We ran r2SCAN, initial state alone on Ca₂Cu₃TaO₆ (#12) (element: Ca) and found that its average Ca 2p3/2 binding energy in the initial-state approximation is 342.77 eV and its maximum Ca 2p3/2 BE difference between sites (initial-state estimate) is 0.00 eV.